{"compound": "CaCdHgF6", "space_group": "#44", "method": "r²SCAN+D4", "mean electronic relative permittivity": 2.689, "long-wavelength refractive index (mean over directions)": 1.640}
{"compound": "KVCl6", "space_group": "#216", "method": "PBEsol", "volume [Å³/atom]": 27.6}
{"compound": "La8Se11S", "space_group": "#6", "method": "N12", "remark": "doubtful", "hole mass (harmonic mean over directions) [m_e]": 0.540}
{"compound": "Rb2AsOF5", "space_group": "#107", "system": "biaxially strained by +0.5% in the (110) plane", "method": "r2SCAN", "static permittivity": 5.0}
{"compound": "Zn2SiO4-V", "space_group": "Imma", "method": "HSE06", "theoretical smallest direct gap [eV]": 4.399, "measured": "Zn2SiO4 (willemite, R-3): band gap = 5.4 eV"}
{"compound": "BaMn2Bi2", "space_group": "#164", "method": "PBEsol", "remark": "not the ground state", "volume [Å³/atom]": 30.5}
{"compound": "HgZnCd2SSe3", "space_group": "Cm", "method": "PBEsol", "shear modulus (Hill average) [GPa]": 18.02, "Young's modulus (Hill average) [GPa]": 48.89, "highest zone-centre vibration of the computed cell [cm⁻¹]": 292.7, "energy of mixing from HgZn3SSe3 and HgCd3SSe3 in the Cm structure [meV/atom]": 2.540, "Poisson's ratio (Hill average)": 0.357, "longitudinal speed of sound in a polycrystal [km/s]": 3.639}
{"compound": "WMoRuNi", "space_group": "#47", "method": "HSE06", "volume [Å³/atom]": 13.6}
{"compound": "MgCdZnTe2Se", "space_group": "#5", "method": "PET-MAD-S 1.6 (machine-learned potential)", "energy of formation [eV/atom]": -0.82}
{"compound": "AgInS2", "space_group": "P-4m2", "method": "evGW0@r²SCAN", "theoretical band gap [eV]": 1.28, "measured": "AgInS2 (chalcopyrite, I-42d): band gap = 1.9 eV (298 K, low-temperature form)"}
{"compound": "antimony telluride (Sb2Te3)", "space_group": "#43", "method": "LDA", "remark": "doubtful: the gap is so narrow that the bands may be inverted", "mean electron mass [m_e]": 0.15}
{"compound": "Ni2Cu2Al", "space_group": "I4/mmm", "method": "MS0", "theoretical band gap [eV]": 0.00}